First-principles data

SevenNet-0 (machine-learned potential) predicts that the (11-20) face of CdSnTe2 (R-3m, no. 166) (t_film = 6.5 Å) has a surface energy of 0.23 J/m2. GGA-PBEsol gives Ti3HfSi4 (Pmmm, no. 47) a density of states within about 0.4 eV of the Fermi level of 0.560 states/eV per atom. DFT-LDA predicts that the (11-20) face of AlGaInP3 (P3m1, no. 156) (t_film = 5.9 Å) has an electron affinity of 5.17 eV. BLYP predicts that the N_O defect in CuO (F-43m, no. 216) (x_N = 6.25%) has a density of states within about 0.4 eV of the Fermi level of 1.025 states/eV per atom. r2SCAN meta-GGA gives ZrTiWSi6 (P2) a density of states within about 0.4 eV of the Fermi level of 0.263 states/eV per atom. HSE06 hybrid DFT predicts that a 2D slab of AlCl3 (C2/m, no. 12) (number of layers: 1) has an electron affinity of 1.89 eV. RPBE gives the (110) face of CoRuSi2 (P4/mmm, no. 123) (t_film = 6.1 Å) a work function of 4.65 eV. r2SCAN meta-GGA gives a neutral Al vacancy (site 7 of 7) in Ti4NiAl11 (P4mm) (32-atom cell) a density of states within about 0.4 eV of the Fermi level of 0.488 states/eV per atom, a spin polarisation near the Fermi level of -2.76 %, a net spin moment of the cell of 2.18 μB and a largest spin moment on one atom of 0.646 μB. SCAN gives AlGa3S6 (R3, no. 146) a calculated band gap of 1.54 eV. GGA-PBE gives the (100) face of θ-Al2O3 (t_film = 11.6 Å) a surface energy of 0.62 J/m2. Experiment gives Al2O3 (phase not stated) a mean surface energy of 0.905 J/m² (face). HSE06@PBE gives the (010) surface of YTlBr4 (Cmmm) (20.9 Å film) an electron affinity of 2.99 eV. HSE06 hybrid DFT gives α-Bi2SeO5 (Aem2, no. 39) a calculated widest gap near the Fermi level of 3.935 eV and a calculated gap between filled and empty levels of 3.935 eV.